1. 2H-MoS2 (P63/mmc) with N on 6.25% of the S sites (2.3×10²¹ cm⁻³), bulk layered crystal, periodic array of neutral dopants, at the undoped r2SCAN+rVV10 lattice, no spin-orbit coupling: r2SCAN on r2SCAN+rVV10 geometries (remark: not checked against measurements; its carriers are neither clearly free nor bound) shift of the conduction band edge on doping (aligned at the host's cores) 0.133 eV, spectral weight kept by the conduction band edge 86 %, share of the conduction band edge on N 0.7 %
2. cubic SiC (3C, F-43m) with 6.25% of the silicon atoms replaced by indium (3.0×10²¹ cm⁻³), periodic dopants in the neutral charge state, lattice vectors of the r2SCAN-relaxed undoped host, spin-orbit effects omitted: HSE06 on r2SCAN geometries (remark: not checked against measurements; its carriers are neither clearly free nor bound) shift of the conduction band edge on doping (aligned at the host's cores) 0.212 eV, spectral weight kept by the conduction band edge 93 %, share of the conduction band edge on In 6.3 %
3. zinc-blende SiC (3C, F-43m) containing 7.6×10²⁰ Sb atoms/cm³ in place of 1.56% of the C atoms, periodic dopants in the neutral charge state, lattice vectors of the r2SCAN-relaxed undoped host, spin-orbit effects omitted: HSE06 on r2SCAN geometries (remark: not checked against measurements) shift of the conduction band edge on doping (aligned at the host's cores) -0.101 eV, spectral weight kept by the conduction band edge 98 %, share of the conduction band edge on Sb 2.5 %
4. InGaZnO4:Y (R3m, 25% substitution on the Zn site, [Y] = 3.1×10²¹ cm⁻³), ordered uncharged dopants in a crystal with separate gallium and zinc layers, r2SCAN-optimized lattice of the undoped material, spin-orbit effects ignored: HSE06 on r2SCAN geometries (remark: not checked against measurements) shift of the conduction band edge on doping (aligned at the host's cores) -0.270 eV, spectral weight kept by the conduction band edge 93 %, share of the conduction band edge on Y 3.0 %
5. cubic SiC (3C, F-43m) with 3.12% of the carbon atoms replaced by germanium (1.5×10²¹ cm⁻³), periodic dopants in the neutral charge state, lattice vectors of the r2SCAN-relaxed undoped host, spin-orbit effects omitted: HSE06 on r2SCAN geometries (remark: not checked against measurements) shift of the conduction band edge on doping (aligned at the host's cores) -0.027 eV, spectral weight kept by the conduction band edge 98 %, share of the conduction band edge on Ge 2.6 %
6. 4H-SiC (P63mc) with Ge on 2.78% of the C sites (1.3×10²¹ cm⁻³), periodic array of neutral dopants, site beside 4 Si (quasi-cubic), at the undoped r2SCAN lattice, site symmetry 3m, no spin-orbit coupling: r2SCAN (remark: not checked against measurements; another form is close in energy, and other methods may prefer it) shift of the conduction band edge on doping (aligned at the host's cores) 0.017 eV, spectral weight kept by the conduction band edge 97 %, share of the conduction band edge on Ge 1.7 %
7. hexagonal WS2 (2H, P63/mmc) with 6.25% N occupancy of the S site (2.3×10²¹ N atoms/cm³), periodically doped bulk layered solid, neutral dopants, cell held at the pristine r2SCAN+rVV10 size and shape, no spin-orbit interaction: LAK on r2SCAN+rVV10 geometries (remark: not checked against measurements; its carriers are neither clearly free nor bound) shift of the conduction band edge on doping (aligned at the host's cores) 0.147 eV, spectral weight kept by the conduction band edge 88 %, share of the conduction band edge on N 0.7 %
8. Si-doped GaN (P63mc, 6.25% of N sites substituted, 2.7×10²¹ cm⁻³), periodic dopants in the neutral charge state, lattice vectors of the r2SCAN-relaxed undoped host, spin-orbit effects omitted: HSE06 on r2SCAN geometries (remark: not checked against measurements) shift of the conduction band edge on doping (aligned at the host's cores) 0.085 eV, spectral weight kept by the conduction band edge 82 %, share of the conduction band edge on Si 0.9 %, spin splitting of the conduction band edge (minority minus majority) 0.024 eV
9. 4H-SiC (P63mc) doped with boron to 1.3×10²¹ cm⁻³ (2.78% of the carbon sites), periodic neutral impurity centers of 3m symmetry, pseudo-cubic site with a first shell of 4 Si, pristine r2SCAN lattice vectors, non-SOC calculation: r2SCAN (remark: not checked against measurements; another form is close in energy, and other methods may prefer it; its carriers are neither clearly free nor bound) shift of the conduction band edge on doping (aligned at the host's cores) 0.086 eV, spectral weight kept by the conduction band edge 99 %, share of the conduction band edge on B 0.8 %, spin splitting of the conduction band edge (minority minus majority) 0.007 eV